m-hafnium dioxide, Mg–Si complex (MgHf–SiHf)
functional: DFT-HSE06
net spin magnetic moment ms at defect charge -2: 0 Bohr magnetons

CuAu-type InGaAs₂, Zn–vacancy complex (ZnGa–VGa), modeled as an ordered alloy
functional: DFT-HSE06
remark: Zn_Ga–v_Ga(-1) can rearrange into a lower defect; Zn_Ga–v_Ga can rearrange into a lower defect
net spin magnetic moment ms at defect charge -1: 1 Bohr magnetons